First-principles data

## SrPdGa3 [Cmcm], r2SCAN structure, axes c < a < b
PBEsol + Boltzmann transport with a constant relaxation time results
remark: the same calculation in r2SCAN missed its lab check on Hall coefficients for a constant mean free path; a component's sign depends on the scattering that is assumed
ordinary R_H at 295 K (H ∥ a, low-field limit, negative if electron-like): 1.97 ×10⁻¹⁰ m³/C
ordinary low-field Hall coefficient R_H for B ∥ b at 295 K (negative for electrons): -2.41 ×10⁻¹⁰ m³/C
weak-field ordinary Hall constant at 295 K for a c-axis field (positive if hole-like): -0.699 ×10⁻¹⁰ m³/C
direction-averaged initial slope dρ_H/dB of the ordinary Hall resistivity at 295 K (negative if electron-like): -0.381 ×10⁻¹⁰ m³/C

## WAs2 [C2/m, no. 12], structure optimized with r2SCAN, axes chosen so that a > c > b
r2SCAN + Boltzmann transport with a constant mean free path results
remark: this method missed its lab check; a component's sign depends on the scattering that is assumed; the bands' parts of the mean Hall coefficient nearly cancel, so unequal scattering could change even its sign; so anisotropic that a polycrystal's value can lie far from the mean
direction-averaged initial slope dρ_H/dB of the ordinary Hall resistivity at 295 K (negative if electron-like): -1.34 ×10⁻¹⁰ m³/C

## alpha-ThSi2-type CaSi2, structure optimized with r2SCAN
HSE06 + Boltzmann transport with a constant relaxation time results
remark: the same calculation in r2SCAN missed its lab check on Hall coefficients for a constant mean free path
ordinary R_H at 295 K (H ∥ a, low-field limit, negative if electron-like): 2.27 ×10⁻¹⁰ m³/C
weak-field ordinary Hall constant at 295 K for a c-axis field (positive if hole-like): 2.12 ×10⁻¹⁰ m³/C
direction-averaged initial slope dρ_H/dB of the ordinary Hall resistivity at 295 K (negative if electron-like): 2.22 ×10⁻¹⁰ m³/C

## CaPd3O4 [Pm-3n], r2SCAN structure
PBEsol + Boltzmann transport with a constant mean free path results
remark: the same calculation in r2SCAN missed its lab check; it has a gap, or nearly one, in some functional, so may be no metal
ordinary Hall coefficient R_0 in the weak-field limit at 295 K (negative for electron-like carriers): -11.2 ×10⁻¹⁰ m³/C

## Hf3AlN [Cmcm], r2SCAN structure, axes a < c < b
r2SCAN + Boltzmann transport with a constant relaxation time results
remark: this method missed its lab check on Hall coefficients for a constant mean free path; so anisotropic that a polycrystal's value can lie far from the mean
ordinary R_H at 295 K (H ∥ a, low-field limit, negative if electron-like): 15.0 ×10⁻¹⁰ m³/C
ordinary low-field Hall coefficient R_H for B ∥ b at 295 K (negative for electrons): 0.681 ×10⁻¹⁰ m³/C
weak-field ordinary Hall constant at 295 K for a c-axis field (positive if hole-like): -2.47 ×10⁻¹⁰ m³/C
direction-averaged initial slope dρ_H/dB of the ordinary Hall resistivity at 295 K (negative if electron-like): 4.39 ×10⁻¹⁰ m³/C

## WP2 [C2/m, no. 12], structure optimized with r2SCAN, axes chosen so that a > c > b
r2SCAN+SOC + Boltzmann transport with a constant mean free path results
remark: the same calculation in r2SCAN missed its lab check; a component's sign depends on the scattering that is assumed; so anisotropic that a polycrystal's value can lie far from the mean
direction-averaged initial slope dρ_H/dB of the ordinary Hall resistivity at 295 K (negative if electron-like): -4.52 ×10⁻¹⁰ m³/C

## A15 Mo3Sn
r2SCAN + Boltzmann transport with electron-phonon scattering results
remark: this method missed its lab check on Hall coefficients for a constant mean free path
ordinary Hall coefficient R_0 in the weak-field limit at 295 K (negative for electron-like carriers): 0.883 ×10⁻¹⁰ m³/C
Hall mobility limited by electron-phonon scattering at T = 295 K: 5.0 cm²/(V s)

## SrPt5 [P6/mmm], r2SCAN structure
r2SCAN + Boltzmann transport with a constant mean free path results
remark: this method missed its lab check; the mean Hall coefficient's sign depends on the scattering that is assumed; the bands' parts of the mean Hall coefficient nearly cancel, so unequal scattering could change even its sign
ordinary R_H at 295 K (H ∥ a, low-field limit, negative if electron-like): -2.44 ×10⁻¹⁰ m³/C
weak-field ordinary Hall constant at 295 K for a c-axis field (positive if hole-like): -0.086 ×10⁻¹⁰ m³/C
direction-averaged initial slope dρ_H/dB of the ordinary Hall resistivity at 295 K (negative if electron-like): -1.65 ×10⁻¹⁰ m³/C

## Bi4I [C2/m], r2SCAN structure, axes b < c < a
r2SCAN + Boltzmann transport with a constant relaxation time results
remark: this method missed its lab check on Hall coefficients for a constant mean free path; without dispersion, so weakly bound layers or chains may lie too far apart; the mean Hall coefficient's sign depends on the scattering that is assumed; so anisotropic that a polycrystal's value can lie far from the mean
direction-averaged initial slope dρ_H/dB of the ordinary Hall resistivity at 295 K (negative if electron-like): -7.98 ×10⁻¹⁰ m³/C

## Ca2Pd2Ge [Fdd2, no. 43], r2SCAN-optimized geometry with lattice parameters c < a < b
r2SCAN+SOC + Boltzmann transport with a constant mean free path results
remark: the same calculation in r2SCAN missed its lab check; the mean Hall coefficient's sign depends on the scattering that is assumed; so anisotropic that a polycrystal's value can lie far from the mean
ordinary R_H at 295 K (H ∥ a, low-field limit, negative if electron-like): -53.2 ×10⁻¹⁰ m³/C
ordinary low-field Hall coefficient R_H for B ∥ b at 295 K (negative for electrons): -30.8 ×10⁻¹⁰ m³/C
weak-field ordinary Hall constant at 295 K for a c-axis field (positive if hole-like): -3.96 ×10⁻¹⁰ m³/C
direction-averaged initial slope dρ_H/dB of the ordinary Hall resistivity at 295 K (negative if electron-like): -29.3 ×10⁻¹⁰ m³/C

## YNiP [P6_3/mmc, no. 194], structure optimized with r2SCAN
LAK + Boltzmann transport with a constant relaxation time results
remark: the same calculation in r2SCAN missed its lab check on Hall coefficients for a constant mean free path
ordinary R_H at 295 K (H ∥ a, low-field limit, negative if electron-like): -1.44 ×10⁻¹⁰ m³/C
weak-field ordinary Hall constant at 295 K for a c-axis field (positive if hole-like): 8.34 ×10⁻¹⁰ m³/C
direction-averaged initial slope dρ_H/dB of the ordinary Hall resistivity at 295 K (negative if electron-like): 1.82 ×10⁻¹⁰ m³/C

## YNiIn [P-62m, no. 189], structure optimized with r2SCAN
r2SCAN+SOC + Boltzmann transport with a constant mean free path results
remark: the same calculation in r2SCAN missed its lab check; so anisotropic that a polycrystal's value can lie far from the mean
ordinary R_H at 295 K (H ∥ a, low-field limit, negative if electron-like): 0.952 ×10⁻¹⁰ m³/C
weak-field ordinary Hall constant at 295 K for a c-axis field (positive if hole-like): 4.99 ×10⁻¹⁰ m³/C
direction-averaged initial slope dρ_H/dB of the ordinary Hall resistivity at 295 K (negative if electron-like): 2.30 ×10⁻¹⁰ m³/C

## Li2AuIn [F-43m, no. 216], structure optimized with r2SCAN
r2SCAN + Boltzmann transport with a constant relaxation time results
remark: this method missed its lab check on Hall coefficients for a constant mean free path
ordinary Hall coefficient R_0 in the weak-field limit at 295 K (negative for electron-like carriers): 1.25 ×10⁻¹⁰ m³/C

## YAlSi [Cmcm, no. 63], after r2SCAN structural relaxation, unit cell with a < c < b
r2SCAN + Boltzmann transport with a constant relaxation time results
remark: this method missed its lab check on Hall coefficients for a constant mean free path; the mean Hall coefficient's sign depends on the scattering that is assumed; so anisotropic that a polycrystal's value can lie far from the mean
ordinary R_H at 295 K (H ∥ a, low-field limit, negative if electron-like): -2.52 ×10⁻¹⁰ m³/C
ordinary low-field Hall coefficient R_H for B ∥ b at 295 K (negative for electrons): -3.37 ×10⁻¹⁰ m³/C
weak-field ordinary Hall constant at 295 K for a c-axis field (positive if hole-like): 3.82 ×10⁻¹⁰ m³/C
direction-averaged initial slope dρ_H/dB of the ordinary Hall resistivity at 295 K (negative if electron-like): -0.690 ×10⁻¹⁰ m³/C

## BaPtCd2 [Cmcm, no. 63], after r2SCAN structural relaxation, unit cell with a < c < b
PBEsol + Boltzmann transport with a constant relaxation time results
remark: the same calculation in r2SCAN missed its lab check on Hall coefficients for a constant mean free path; a component's sign depends on the scattering that is assumed; so anisotropic that a polycrystal's value can lie far from the mean
ordinary R_H at 295 K (H ∥ a, low-field limit, negative if electron-like): 3.03 ×10⁻¹⁰ m³/C
ordinary low-field Hall coefficient R_H for B ∥ b at 295 K (negative for electrons): 3.50 ×10⁻¹⁰ m³/C
weak-field ordinary Hall constant at 295 K for a c-axis field (positive if hole-like): -0.593 ×10⁻¹⁰ m³/C
direction-averaged initial slope dρ_H/dB of the ordinary Hall resistivity at 295 K (negative if electron-like): 1.98 ×10⁻¹⁰ m³/C

## B19 MoIr, b is the shortest and c the longest lattice vector
r2SCAN + Boltzmann transport with electron-phonon scattering results
remark: this method missed its lab check on Hall coefficients for a constant mean free path; the phonons aren't converged
ordinary R_H at 295 K (H ∥ a, low-field limit, negative if electron-like): 2.76 ×10⁻¹⁰ m³/C
ordinary low-field Hall coefficient R_H for B ∥ b at 295 K (negative for electrons): 3.49 ×10⁻¹⁰ m³/C
weak-field ordinary Hall constant at 295 K for a c-axis field (positive if hole-like): 2.01 ×10⁻¹⁰ m³/C
direction-averaged initial slope dρ_H/dB of the ordinary Hall resistivity at 295 K (negative if electron-like): 2.75 ×10⁻¹⁰ m³/C
Hall mobility μ_H limited by electron-phonon scattering (T = 295 K, from orientationally averaged quantities): 24 cm²/(V s)